Computed values

| crystal | symmetry | case | theory | result |
|---|---|---|---|---|
| Mg3Ta3Pd4 | P4/mmm | spin-orbit: if heavy | the Boltzmann equation for a metal (r2SCAN, scaled by Ziman's formula, with PBEsol's spin-orbit correction) | Ziman resistivity ρ$_e$-ph at T = 77 K (r²SCAN plus SOC correction, if any) 3.85 μΩ-cm |
| Ba3NiC6 | P63/m | - | r²SCAN | theoretical band gap 0.73 eV |
| CrTaN2 | P63/mmc | (10-12) surface | GGA-PBEsol | surface energy per unit area 2.64 J m-2 |
| monocalcium aluminate-II | - | - | Boltzmann equation in r2SCAN | coherence fraction κ$_C$/(κ$_P$ + κ$_C$) at room temperature from r2SCAN BTE calculations 30.57 %; anisotropy factor κ$_{lat}$(max)/κ$_{lat}$(min) at room temperature from the BTE with the r2SCAN meta-GGA 1.15; mean relative phonon linewidth at room temperature (BTE, r2SCAN) 2.15 % |